Calculated properties

At the DFT (r2SCAN) level, a neutral Ti-on-Hf antisite defect in Hf2TiS2Se4 [P-3m1] (36-atom cell) (remark: doubtful: the average over energy may be far from the value at the Fermi level itself, and can even change the other way) shows a D(E) averaged from about 0.4 eV below to about 0.4 eV above E_F of 0.219 states/eV per atom.
At the DFT-PBEsol level, MnZn6Ga6 [C2/m] (remark: doubtful: the cell and its end members may not have kept one structure) shows a mixing energy relative to MnGa12 and MnZn12 in the Im-3 structure of -3.047 meV atom⁻¹.
At the r²SCAN+rVV10 level, tungsten ditelluride [P-6m2] shows a hole effective mass (harmonic mean over directions) of 0.587 m_0.
According to DFT-PBEsol, CoCu4 [R-3m] (remark: without LO-TO splitting) has a highest-frequency Γ mode without LO–TO splitting of 273 cm-1.